| Crystal | System | Functional | Remark | Lower limit of log10(uptake rate on TiN(100) / uptake rate on Si3N4) at 350 °C | Upper limit of log10 of the uptake rate on TiN(100) over that on Si3N4 at 350 °C |
|---|---|---|---|---|---|
| pristine TiN(100) compared to amorphous Si3N4 bearing NH2 (4.3 nm⁻²) and NH (4.3 nm⁻²) | initial uptake of RuO4 after the inhibitor N,N-dimethylaniline (100 Pa; a layer with a one-molecule gap in each cell wherever it stays), P_prec = 10 Pa | transition-state theory on optB88-vdW//r2SCAN+rVV10 (no better than guessing on published processes) | r2SCAN+rVV10 missed its lab check on sticking probabilities; first steps on ideal surfaces, not a film's selectivity; one patch of a glass that a learned potential made; the limits are for a further step that takes 1 s or no time; the slab has a lower form; this approach missed its lab check on selectivity | 6.7 | 8.4 |